DFT results

Within GGA-PBE, cobalt platinum silicide (CoPt2Si6) (Immm, No. 71) (remark: doubtful: it includes the strain energy of another functional's geometry) is found to have a ΔEf of -0.47 eV atom⁻¹. tin hafnium germanide (SnHfGe2) (R3m, No. 160) was studied in vdW-DF2, where its ΔEf equals 0.14 eV atom⁻¹. Zr2N2O (C2/m) was studied in GGA-PBE (remark: doubtful: it includes the strain energy of another functional's geometry), where its ΔEf equals -2.26 eV atom⁻¹. Within GGA-PBEsol, magnesium copper oxide (MgCu4O5) (P63mc, No. 186) is found to have a ΔEf of -0.90 eV atom⁻¹. tantalum molybdenum nitride (TaMo3N2) (C2/m, No. 12) was studied in PET-OMat-S (machine-learned potential), where its ΔEf equals -0.42 eV atom⁻¹. TiSiC2 (P3m1, No. 156) (ordered P3m1 structure with 25% unlike-atom pairs) was studied in GGA-PBEsol (remark: doubtful: it includes the strain energy of another functional's geometry), where its ΔEf equals -0.13 eV atom⁻¹. In4C2Sn (R3m, No. 160) was studied in r2SCAN+rVV10 (remark: doubtful: it includes the strain energy of another functional's geometry), where its ΔEf equals 0.68 eV atom⁻¹. Within MACE-MPA-0 (machine-learned potential), potassium titanium hafnium oxide (KTiHf2O6) (Fm-3m, No. 225) is found to have a ΔEf of -2.72 eV atom⁻¹.